the gas-phase dissociative electron attachment e⁻ + ZrCl(OMe)2 → ZrCl(OMe) + OCH3⁻ was studied in CCSD(T)//ωB97X-D3(BJ) (remark: not checked against measurements; a ground state's spin is unsure), where its thermochemical threshold energy at 0 K equals 3.82 eV. the gas-phase ion-pair formation e⁻ + NiCl2(OH2) → NiCl(OH2)⁺ + Cl⁻ + e⁻ was studied in r2SCAN-D4//ωB97X-D3(BJ) (remark: not checked against measurements; an electronic state is unsure), where its thermochemical threshold energy at 0 K equals 7.87 eV. the gas-phase dissociative electron attachment e⁻ + CuCp(py) → CuCp⁻ + pyridine (py: pyridine) was studied in r2SCAN-D4//ωB97X-D3(BJ) (remark: not checked against measurements; a structure keeps a stray imaginary mode), where its thermochemical threshold energy at 0 K equals 0.90 eV. Within r2SCAN-D4//ωB97X-D3(BJ), the gas-phase ion-pair formation e⁻ + C5F10O → i-C3F7⁻ + CF3CO⁺ + e⁻ (parent molecule: perfluoro(3-methyl-2-butanone)) (remark: not checked against measurements) is found to have a thermochemical threshold energy at 0 K of 9.41 eV. the OH⁺ + Cd(OH) + 2e⁻ fragmentation channel of gas-phase Cd(OH)2 under electron impact was studied in r2SCAN-D4//ωB97X-D3(BJ) (remark: not checked against measurements), where its thermochemical threshold energy at 0 K equals 16.36 eV. Within CCSD(T)//ωB97X-D3(BJ), the gas-phase dissociative ionization e⁻ + IrOBr → IrBr⁺ + O + 2 e⁻ (remark: not checked against measurements; some of this molecule's thresholds have a large triples correction; spin-contaminated) is found to have a thermochemical threshold energy at 0 K of 14.15 eV. the gas-phase dissociative ionization e⁻ + SiH2(NH2) → SiH2 + NH2⁺ + 2 e⁻ was studied in CCSD(T)//ωB97X-D3(BJ) (remark: not checked against measurements), where its thermochemical threshold energy at 0 K equals 14.53 eV. Within PBE0-D3(BJ)//ωB97X-D3(BJ), ion-pair production in the gas phase (e + TeOBr → TeBr⁺ + O⁻ + e) (remark: not checked against measurements) is found to have a thermochemical threshold energy at 0 K of 10.77 eV. ion-pair production in the gas phase (e + ReO2F3 → ReO2F2⁺ + F⁻ + e) was studied in PBE0-D3(BJ)//ωB97X-D3(BJ) (remark: not checked against measurements), where its thermochemical threshold energy at 0 K equals 10.14 eV. the gas-phase DEA reaction ReO2Cl2 + e⁻ → ReO2Cl⁻ + Cl was studied in B2GP-PLYP-D3(BJ)//ωB97X-D3(BJ) (remark: not checked against measurements), where its thermochemical threshold energy at 0 K equals 0.93 eV. the gas-phase DEA reaction SF6 + e⁻ → SF5⁻ + F was studied in PBE0-D3(BJ)//ωB97X-D3(BJ) (remark: not checked against measurements), where its thermochemical threshold energy at 0 K equals 0.29 eV. Within r2SCAN-D4//ωB97X-D3(BJ), the gas-phase dissociative ionization e⁻ + Zr(CF3)(OMe)3 → Zr(OMe)3 + CF3⁺ + 2 e⁻ (remark: not checked against measurements) is found to have a thermochemical threshold energy at 0 K of 12.15 eV. the gas-phase ion-pair formation e⁻ + InH2Br → InHBr⁺ + H⁻ + e⁻ was studied in ωB97M-V//ωB97X-D3(BJ) (remark: not checked against measurements), where its thermochemical threshold energy at 0 K equals 9.41 eV. Within CCSD(T)//ωB97X-D3(BJ), the gas-phase EI fragmentation MoF3Cl3 + e⁻ → [MoF2Cl3]⁺ + F + 2e⁻ (remark: not checked against measurements; some of this molecule's thresholds have a large triples correction) is found to have a thermochemical threshold energy at 0 K of 12.36 eV. ion-pair production in the gas phase (e + WF5(NH2) → WF4(NH2)⁺ + F⁻ + e) was studied in PBE0-D3(BJ)//ωB97X-D3(BJ) (remark: not checked against measurements), where its thermochemical threshold energy at 0 K equals 9.53 eV. the gas-phase dissociative ionization e⁻ + MeCp → C5H4⁺ (SMILES [C]1C=CC=C1) + CH3 + 2 e⁻ (parent molecule: methylcyclopentadienyl radical) was studied in ωB97M-V//ωB97X-D3(BJ) (remark: not checked against measurements), where its thermochemical threshold energy at 0 K equals 13.11 eV. Within PBE0-D3(BJ)//ωB97X-D3(BJ), the gas-phase DEA reaction PtCl(CO)2 + e⁻ → Pt(CO)2⁻ + Cl (remark: not checked against measurements) is found to have a thermochemical threshold energy at 0 K of 1.10 eV. the electron-attachment-induced fragmentation of an isolated Al(O2CH)3 molecule into isomerized Al(O2CH)2⁻ and O2CH was studied in CCSD(T)//ωB97X-D3(BJ) (remark: not checked against measurements), where its thermochemical threshold energy at 0 K equals 4.57 eV. Within CCSD(T)//ωB97X-D3(BJ), the gas-phase dissociative ionization e⁻ + SeCl(OEt) → SeCl⁺ + OEt + 2 e⁻ (remark: not checked against measurements; a structure keeps a stray imaginary mode) is found to have a thermochemical threshold energy at 0 K of 11.75 eV. the gas-phase ion-pair formation e⁻ + InH2(OiPr) → InH(OiPr)⁺ + H⁻ + e⁻ was studied in CCSD(T)//ωB97X-D3(BJ) (remark: not checked against measurements), where its thermochemical threshold energy at 0 K equals 8.95 eV. Within r2SCAN-D4//ωB97X-D3(BJ), the gas-phase dissociative electron attachment e⁻ + BCl(OMe) → BCl + OCH3⁻ (remark: not checked against measurements) is found to have a thermochemical threshold energy at 0 K of 2.93 eV. the gas-phase ion-pair formation e⁻ + In(dmp) → In⁻ + dmp⁺ (rearranged) + e⁻ (dmp: 3-dimethylaminopropyl) was studied in CCSD(T)//ωB97X-D3(BJ) (remark: not checked against measurements; an atom's spin-orbit lowering may be too small), where its thermochemical threshold energy at 0 K equals 7.15 eV. Within B2GP-PLYP-D3(BJ)//ωB97X-D3(BJ), the gas-phase dissociative ionization e⁻ + WO2Br → WO2 + Br⁺ + 2 e⁻ (remark: not checked against measurements) is found to have a thermochemical threshold energy at 0 K of 15.97 eV. Within B2GP-PLYP-D3(BJ)//ωB97X-D3(BJ), gas-phase dissociative attachment (e + LaBr2(NH2) → NH2 + LaBr2⁻) (remark: not checked against measurements) is found to have a thermochemical threshold energy at 0 K of 2.75 eV.